{"compound": "SnSi15", "space_group": "P3m1, no. 156", "system": "neutral vacant Si site (Va_{Si}) (site 8 of 15), 64-atom simulation cell", "method": "MS-PBEl", "electronic DOS in a window of about ±0.4 eV centered on the Fermi energy [states/eV per atom]": 0.080}
{"compound": "Mg5Sr2Si3", "space_group": "P4mm, no. 99", "system": "neutral vacant Si site (Va_{Si}) (site 2 of 3), 30-atom simulation cell", "method": "optB88-vdW", "electronic DOS in a window of about ±0.4 eV centered on the Fermi energy [states/eV per atom]": 0.233}
{"compound": "Cu2LaSb2Se2O4", "space_group": "I4/mmm, no. 139", "system": "Au-on-Cu substitution (Au_{Cu}), sublattice concentration 1/8", "method": "rVV10", "electronic DOS in a window of about ±0.4 eV centered on the Fermi energy [states/eV per atom]": 0.297}
{"compound": "Sc3PtNi2", "space_group": "P4/mmm", "system": "Lu substituting for Sc (8-fold site), 1 in 12", "method": "r2SCAN", "electronic DOS in a window of about ±0.4 eV centered on the Fermi energy [states/eV per atom]": 0.616}
{"compound": "TiMn2Al", "space_group": "Fm-3m", "system": "neutral Ti vacancy, 32-atom cell", "method": "PBEsol", "remark": "doubtful", "electronic DOS in a window of about ±0.4 eV centered on the Fermi energy [states/eV per atom]": 0.733, "spin polarization near the Fermi level [%]": -57.45, "M_tot per cell [μ_B]": 26.47, "largest local spin magnetic moment μ_spin [μ_B]": 2.190}
{"compound": "Zr2B", "space_group": "R3m, no. 160", "method": "r2SCAN+SOC", "electronic DOS in a window of about ±0.4 eV centered on the Fermi energy [states/eV per atom]": 0.742}
{"compound": "Al5Mo", "space_group": "P6322, no. 182", "system": "W-on-Al substitution (W_{Al}) (site 3 of 3), sublattice concentration 1/30", "method": "r2SCAN+SOC", "electronic DOS in a window of about ±0.4 eV centered on the Fermi energy [states/eV per atom]": 0.277}
{"compound": "Al3Cr2", "space_group": "P4132, no. 213", "method": "HSE12s", "electronic DOS in a window of about ±0.4 eV centered on the Fermi energy [states/eV per atom]": 0.511}
{"compound": "L12 AuCu3", "space_group": "Pm-3m", "system": "V substituting for Cu, 1 in 24", "method": "HSE06", "electronic DOS in a window of about ±0.4 eV centered on the Fermi energy [states/eV per atom]": 0.246, "spin polarization near the Fermi level [%]": 3.07, "largest local spin magnetic moment μ_spin [μ_B]": 2.550}
{"compound": "MoW2TaAs6", "space_group": "Cm, no. 8", "system": "neutral Ta on the W site (Ta_{W}) (6-fold site), 30-atom simulation cell", "method": "HSE06", "electronic DOS in a window of about ±0.4 eV centered on the Fermi energy [states/eV per atom]": 0.325}
{"compound": "infinite-layer CuBaO2", "system": "Se-on-O substitution (Se_{O}), sublattice concentration 1/16", "method": "PBEsol", "electronic DOS in a window of about ±0.4 eV centered on the Fermi energy [states/eV per atom]": 0.295}
{"compound": "SnZrSe4", "space_group": "Pmn21, no. 31", "method": "rVV10", "electronic DOS in a window of about ±0.4 eV centered on the Fermi energy [states/eV per atom]": 0.366}
{"compound": "Nb2CSb", "space_group": "R-3m, no. 166", "system": "Sn-on-Sb substitution (Sn_{Sb}), sublattice concentration 1/13", "method": "BLYP", "electronic DOS in a window of about ±0.4 eV centered on the Fermi energy [states/eV per atom]": 0.673}
{"compound": "L12 PdCu3", "space_group": "Pm-3m", "system": "Co substituting for Pd, 1 in 8", "method": "HSE06", "electronic DOS in a window of about ±0.4 eV centered on the Fermi energy [states/eV per atom]": 0.221, "spin polarization near the Fermi level [%]": -3.08, "largest local spin magnetic moment μ_spin [μ_B]": 1.986}
{"compound": "NiPtIr2La6", "space_group": "R3, no. 146", "method": "r2SCAN+rVV10", "electronic DOS in a window of about ±0.4 eV centered on the Fermi energy [states/eV per atom]": 0.725}
{"compound": "GaIn5N5Sb", "space_group": "P3m1, no. 156", "system": "neutral vacant N site (Va_{N}) (site 2 of 5), 36-atom simulation cell", "method": "r2SCAN", "electronic DOS in a window of about ±0.4 eV centered on the Fermi energy [states/eV per atom]": 0.151}
{"compound": "Cu4Ba3Sb4", "space_group": "P-1, no. 2", "method": "r2SCAN", "electronic DOS in a window of about ±0.4 eV centered on the Fermi energy [states/eV per atom]": 0.221}
{"compound": "AlWO4", "space_group": "Cmmm, no. 65", "system": "Si-on-O substitution (Si_{O}) (next to 1 Al and 2 W), Si doping level: 25%", "method": "WC", "electronic DOS in a window of about ±0.4 eV centered on the Fermi energy [states/eV per atom]": 0.320}
{"compound": "Fe5Ge3", "space_group": "P63/mcm, no. 193", "system": "Co-on-Fe substitution (Co_{Fe}) (8-fold site), sublattice concentration 1/20", "method": "r2SCAN", "electronic DOS in a window of about ±0.4 eV centered on the Fermi energy [states/eV per atom]": 0.692, "spin polarization near the Fermi level [%]": -55.33, "largest local spin magnetic moment μ_spin [μ_B]": 2.824}
{"compound": "CrTi2CN2", "space_group": "I4mm, no. 107", "system": "vanadium-on-Cr substitution, V doping level: 20%", "method": "OFR2", "remark": "not the ground state; doubtful", "electronic DOS in a window of about ±0.4 eV centered on the Fermi energy [states/eV per atom]": 0.311, "spin polarization near the Fermi level [%]": -12.67, "M_tot per cell [μ_B]": 7.171, "largest local spin magnetic moment μ_spin [μ_B]": 2.371}
{"compound": "β-CuPd", "system": "Pb-on-Pd substitution (Pb_{Pd}), sublattice concentration 1/16", "method": "SOGGA11", "remark": "doubtful", "electronic DOS in a window of about ±0.4 eV centered on the Fermi energy [states/eV per atom]": 0.687}
{"compound": "L10 PtCo", "system": "Cr-on-Pt substitution (Cr_{Pt}), Cr doping level: 25%", "method": "PBEsol", "electronic DOS in a window of about ±0.4 eV centered on the Fermi energy [states/eV per atom]": 1.519, "spin polarization near the Fermi level [%]": 0.11, "M_tot per cell [μ_B]": 6.92, "largest local spin magnetic moment μ_spin [μ_B]": 1.587}
{"compound": "SnAuCo2", "space_group": "Pmmm, no. 47", "system": "neutral vacant Co site (Va_{Co}) (site 1 of 2), +1% biaxial strain in the (100) plane ({110} in the parent tetragonal cell), 32-atom supercell", "method": "PBEsol", "electronic DOS in a window of about ±0.4 eV centered on the Fermi energy [states/eV per atom]": 1.129, "spin polarization near the Fermi level [%]": -45.22, "M_tot per cell [μ_B]": 8.912, "largest local spin magnetic moment μ_spin [μ_B]": 0.884}
{"compound": "AlTa2", "space_group": "I41/amd, no. 141", "system": "W-on-Ta substitution (W_{Ta}) (next to 6 Al and 6 Ta), sublattice concentration 1/16", "method": "PBEsol", "electronic DOS in a window of about ±0.4 eV centered on the Fermi energy [states/eV per atom]": 0.593}
{"compound": "Na3LiRu4O8", "space_group": "C2/m", "method": "PBEsol", "electronic DOS in a window of about ±0.4 eV centered on the Fermi energy [states/eV per atom]": 0.543, "energy of mixing ΔE_mix (reference states: LiRuO2 and NaRuO2, both in space group Pnnm) [meV/atom]": 3.080}
{"compound": "Pt12NbTa3", "space_group": "Fmm2, no. 42", "method": "N12", "electronic DOS in a window of about ±0.4 eV centered on the Fermi energy [states/eV per atom]": 0.554}
{"compound": "Mg3Y", "space_group": "Pm-3m", "method": "LAK", "remark": "doubtful", "electronic DOS in a window of about ±0.4 eV centered on the Fermi energy [states/eV per atom]": 0.659}
{"compound": "Ba2IrGa", "space_group": "R3m", "method": "HSE06", "electronic DOS in a window of about ±0.4 eV centered on the Fermi energy [states/eV per atom]": 0.768}
{"compound": "Ru6Nb2TaTi3", "space_group": "P-3m1, no. 164", "system": "neutral vacant Ti site (Va_{Ti}) (site 2 of 2), 36-atom simulation cell", "method": "r2SCAN+SOC", "electronic DOS in a window of about ±0.4 eV centered on the Fermi energy [states/eV per atom]": 0.710}
{"compound": "MoNb2ZrS8", "space_group": "P3m1, no. 156", "system": "neutral vacant S site (Va_{S}) (site 6 of 8), 36-atom simulation cell", "method": "r2SCAN+rVV10", "remark": "doubtful: the cells may differ in a second way, such as a distortion that only some of them made, so their differences needn't come from the stated change", "electronic DOS in a window of about ±0.4 eV centered on the Fermi energy [states/eV per atom]": 0.369, "spin polarization near the Fermi level [%]": -17.29}
{"compound": "Rh2IrHf", "space_group": "P4/mmm, no. 123", "system": "Co-on-Rh substitution (Co_{Rh}), sublattice concentration 1/16", "method": "PBEsol", "electronic DOS in a window of about ±0.4 eV centered on the Fermi energy [states/eV per atom]": 0.882, "spin polarization near the Fermi level [%]": -2.06}
{"compound": "LaPd6Cu6", "space_group": "C2/m", "method": "BEEF-vdW", "electronic DOS in a window of about ±0.4 eV centered on the Fermi energy [states/eV per atom]": 0.319}